## ordered Si<sub>0.5</sub>Ge<sub>0.25</sub>Sn<sub>0.25</sub> (space group R3m), Bi-for-Sn substitution, substituted fraction x = 1/7
r2SCAN results
average DOS within approximately ±0.4 eV of the Fermi level: 0.170 states/eV per atom

## Al1 B1 P2 (space group P-4m2), Si-for-P substitution, substituted fraction x = 1/16
mBJ results
calculated energy gap between occupied and unoccupied states: 0.179 eV

## Ge2 Ir1 Ni1 Pd2 (space group P2<sub>1</sub>/m)
rVV10 results
remark: doubtful
average DOS within approximately ±0.4 eV of the Fermi level: 0.395 states/eV per atom

## PbF<sub>4</sub> (lead(IV) fluoride) (space group I4/mmm), neutral Pb-site vacancy, 25-site supercell, μ_Pb at the Pb-rich limit
PBE+D3(BJ) results
defect formation enthalpy ΔH<sub>f</sub>: 11.8 eV

## (10-10) wurtzite aluminum monophosphide surface, 16.7 Å thick
HSE06 results
EA: 3.6 eV

## VSnSSe3 (space group Cm)
PBE+D3(BJ) results
average DOS within approximately ±0.2 eV of the Fermi level: 0.479 states/eV per atom
spin polarization near E<sub>F</sub>: 35.00 %
highest spin moment of any atom: 0.732 μB

## PdZnAl4 (space group I422), Sn substituting for Zn, 1 in 4
LDA results
remark: doubtful: it includes the strain energy of another functional's geometry
substitution energy E<sub>sub</sub>: 1.3 eV

## ordered In<sub>0.4</sub>Ga<sub>0.4</sub>Al<sub>0.2</sub>P<sub>0.8</sub>As<sub>0.2</sub> (space group Cm)
r2SCAN results
mass per unit volume: 4.338 g/cm3
average nearest-neighbor distance ⟨d<sub>NN</sub>⟩: 2.414 Å
lattice parameter a: 13.30 Å
b: 3.999 Å
lattice parameter c: 9.824 Å
conventional-cell β: 119.4 °

## cuprite (dicopper oxide), Pd-for-Cu substitution, substituted fraction x = 1/32
r2SCAN results
substitution energy E<sub>sub</sub>: 0.5 eV

## NbB<sub>2</sub> (niobium diboride), (11-20) slab, ~9 Å thick, outermost Nb replaced by Hf
PBE results
average DOS within approximately ±0.2 eV of the Fermi level: 0.138 states/eV per atom

## Se4 Sn1 Ta1 (space group P-3m1), I-for-Se substitution (next to 3 Sn), substituted fraction x = 1/16
LDA results
average DOS within approximately ±0.4 eV of the Fermi level: 0.435 states/eV per atom

## SnGe4 (space group C2/m), neutral Sn-on-Ge antisite (site 2 of 4), 30-atom cell
r2SCAN+D3(BJ)-ATM results
average DOS within approximately ±0.4 eV of the Fermi level: 0.032 states/eV per atom

## Si1 Zr3 (space group P4<sub>2</sub>/n)
r2SCAN results
V/N: 21 Å³/atom

## Ga3 Ir1 (space group P4<sub>2</sub>/mnm), Mn-for-Ir substitution, 12.5% Mn substitution
PBEsol results
average DOS within approximately ±0.4 eV of the Fermi level: 0.295 states/eV per atom

## ordered TiSi<sub>0.875</sub>Ge<sub>0.125</sub> (space group C2/m), neutral Ti-site vacancy (site 3 of 3), 32-atom supercell, elemental reference states
r2SCAN results
remark: doubtful: it includes the strain energy of another functional's geometry
defect formation enthalpy ΔH<sub>f</sub>: 1.5 eV

## Ag (space group Fm-3m), (001) surface, 8.1 Å film
PBEsol results
average DOS within approximately ±0.2 eV of the Fermi level: 0.288 states/eV per atom